Task: estimate the PET-MAD-S 1.6+D3(BJ) (machine-learned potential) result for a Cl-on-Se substitution (site 1 of 2) in ordered Hg₀.₅Zn₀.₅Se₀.₂₅Te₀.₇₅ [Pm] (1 in 4).
Answer: substitution energy -0.20 eV

Task: estimate the r2SCAN+rVV10 result for a Hf-on-Ca substitution in orthorhombic ZrCaO₃ [Pnma] (1 in 8).
Answer: substitution energy 3.67 eV

Q: What does rVV10 give for a Br-on-S substitution (next to 3 Nb) in niobium platinum sulfide (NbPtS₄) [P-3m1] (1 in 16)?
A: The substitution energy is -0.41 eV.

Q: What does DFT (PBEsol) give for a Sn-on-Al substitution (next to 4 As) in Al₂Ga₅P₃As₄ [P1] (1 in 4) (remark: doubtful)?
A: The substitution energy is 1.63 eV.

Task: estimate the PET-OMat-S (machine-learned potential) result for a Pd-on-Cu substitution in rubidium copper telluride (RbCuTe₃) [C2/c] (1 in 6).
Answer: substitution energy -0.51 eV

Task: estimate the PET-OMat-S (machine-learned potential) result for P substituting for Te (3-fold site) in AgInZrTe3 [P-1] (1 in 18).
Answer: substitution energy 0.60 eV

Q: What does r2SCAN+rVV10 give for Pb substituting for Cu in Cu2CrGaO4 [C2/m] (1 in 8) (remark: doubtful: it includes the strain energy of another functional's geometry)?
A: The substitution energy is 1.31 eV.

Task: estimate the hybrid DFT (HSE06) result for a Hf-on-U substitution in USbTe [P4/nmm] (1 in 8) (remark: doubtful: it includes the strain energy of another functional's geometry).
Answer: substitution energy 1.18 eV

Q: What does hybrid DFT (HSE06) give for a Se-on-S substitution in palladium platinum sulfide (PdPt₃S₄) [P4₂/m] (1 in 16) (remark: doubtful: it includes the strain energy of another functional's geometry)?
A: The substitution energy is 0.25 eV.

Task: estimate the DFT (PBEsol) result for a Cd-on-Pt substitution in CaF2-type Al₂Pt (1 in 16) (remark: doubtful).
Answer: substitution energy 2.90 eV

Task: estimate the SevenNet-l3i5 (machine-learned potential) result for Ag substituting for Rh (site 2 of 2) in HfRh6Sb [P4/mmm] (1 in 24).
Answer: substitution energy 0.55 eV

Task: estimate the r2SCAN+rVV10 result for a Cd-on-Fe substitution in FeCaSbO₅ [C2/c] (1 in 4).
Answer: substitution energy 2.97 eV